DFT results

a-Ti0.50Si0.50/Si contact sample #17 with Si-site B in the film (site #10, neighbors 6 × Ti, 1 × Si) by HSE06 + spin-orbit coupling => energy change on segregation from the bulk -0.98 eV, ΔSBH for electrons 0.02 eV
As-doped a-Ti0.50Si0.50/Si contact (sample 14, dopant on Si site 1 in plane 4, with 4 Si neighbors) by r2SCAN (VASP, relaxed, k points: 4) => energy change on segregation from the bulk -0.43 eV, ΔSBH for electrons -0.247 eV, volume increase due to the dopant -7.73 Å³
Sn-doped a-Ti0.50Si0.50/Si contact (sample 11, dopant on Si site 1 in plane 3, with 4 Si neighbors) by HSE06 + spin-orbit coupling => energy change on segregation from the bulk 0.15 eV, ΔSBH for electrons -0.049 eV
wide sample 3 of the contact of amorphous Ti0.50(Si,Ge)0.50 on Si0.5Ge0.5 with Ge replaced by Se at plane 5, site 8 (1 Ge and 3 Si neighbours) by r2SCAN (VASP, relaxed, k points: 3) => energy change on segregation from the bulk -0.65 eV, ΔSBH for electrons -0.591 eV, volume increase due to the dopant 5.33 Å³
gallium replacing silicon at site 3 (surrounded by 4 Ti and 2 Si) in atomic plane 1 of sample 6 of an amorphous Ti0.50Si0.50 contact on silicon by HSE06 (VASP, unrelaxed, k points: 2) => energy change on segregation from the bulk -1.08 eV, ΔSBH for electrons 0.09 eV
P substituting for Si in the film (site 24, 7 Ti and 2 Si neighbors) of the amorphous Ti0.50Si0.50/Si contact (wide sample 6) by HSE06 (VASP, unrelaxed) => energy change on segregation from the bulk -1.11 eV, ΔSBH for electrons -0.012 eV
Sb_Si defect with 1 Ti and 4 Si in its coordination shell at site 2 in plane 1 of the Si/a-Ti0.50Si0.50 junction (wide sample 9) by HSE06 + spin-orbit coupling => energy change on segregation from the bulk -1.17 eV, ΔSBH for electrons -0.086 eV
boron replacing silicon at site 1 (surrounded by 2 Ge and 2 Si) in atomic layer 2 of sample 18 of an amorphous Ti0.50(Si,Ge)0.50 contact on Si0.5Ge0.5 by HSE06 + spin-orbit coupling => energy change on segregation from the bulk -0.47 eV, ΔSBH for electrons 0.340 eV
wide sample 9 of the contact of amorphous Ti0.50(Si,Ge)0.50 on Si0.5Ge0.5 with Ge replaced by C at plane 2, site 5 (3 Ge and 1 Si neighbours) by r2SCAN (VASP, relaxed) => energy change on segregation from the bulk 0.37 eV, ΔSBH for electrons 0.026 eV, volume increase due to the dopant -14.4 Å³
Al for Si in plane 4 (site 4, with 4 Si as neighbours) at a contact of amorphous Ti0.33Si0.67 on Si, sample 2 by HSE06 + spin-orbit coupling => energy change on segregation from the bulk -0.6 eV, ΔSBH for electrons 0.820 eV
In-doped a-Ti0.33Si0.67/Si contact (sample 2, dopant on Si site 4 in plane 4, with 4 Si neighbors) by HSE06 + spin-orbit coupling => energy change on segregation from the bulk -0.7 eV, ΔSBH for electrons 0.541 eV
a-Co0.50Si0.50/Si contact sample #1 with Si-site In in the film (site #1, neighbors 4 × Co, 2 × Si) by HSE06 + spin-orbit coupling => energy change on segregation from the bulk -1.69 eV, ΔSBH for electrons -0.07 eV